First-principles data

Within r2SCAN with semicore states, an O atom (bonded to 1 In, 1 Ga and 1 Zn at 1.82 to 2.06 Å) in InGaZnO4 (amorphous, quench rate = 270 K/ps) (defect-free, quenched sample 5) (remark: such values missed their lab check; a learned potential made the glass) is found to have an electric quadrupole coupling constant C_Q of the O-17 nucleus of 6.24 MHz.